Simulation summary

r2SCAN+SOC run on BaCa4Zn [P4/mmm] (remark: doubtful: it includes the strain energy of another functional's geometry) finished: formation energy from the elements = 0.0 eV atom⁻¹
HSE06+D3(BJ) run on Ta2ReS5Se [Cm] (remark: doubtful: it includes the strain energy of another functional's geometry) finished: formation energy from the elements = -1.1 eV atom⁻¹
PET-MAD-S 1.6 (machine-learned potential) run on RbIn3 [I-4m2] finished: formation energy from the elements = -0.3 eV atom⁻¹
r2SCAN+rVV10 run on Mg2AgAlS4 [I-42m] finished: formation energy from the elements = -1.3 eV atom⁻¹
HSE06 run on ScHfIrPd [F-43m] (remark: doubtful: it includes the strain energy of another functional's geometry) finished: formation energy from the elements = -1.0 eV atom⁻¹
HSE06 run on Ti4TaRu5 [P4/mmm] (remark: doubtful: it includes the strain energy of another functional's geometry) finished: formation energy from the elements = -0.9 eV atom⁻¹
PBEsol run on Ti6CoCu5 [C2/m] finished: formation energy from the elements = -0.1 eV atom⁻¹
LDA run on FeAuSb4 [P21/c] (remark: doubtful: it includes the strain energy of another functional's geometry) finished: formation energy from the elements = -0.1 eV atom⁻¹
r²SCAN run on CrB-type MoB finished: formation energy from the elements = -0.5 eV atom⁻¹ [experimental value: MoB (phase not stated): formation enthalpy = -21 kcal/mol, or -0.455 eV/atom (298 K)]
PBEsol run on Nb6CP2 [C2/m] finished: formation energy from the elements = -0.8 eV atom⁻¹
PET-MAD-S 1.6 (machine-learned potential) run on Sc5GeTe4 [I4/m] finished: formation energy from the elements = -1.3 eV atom⁻¹
rMS-RPBEl run on ScMoCr4 [F-43m] finished: formation energy from the elements = 0.2 eV atom⁻¹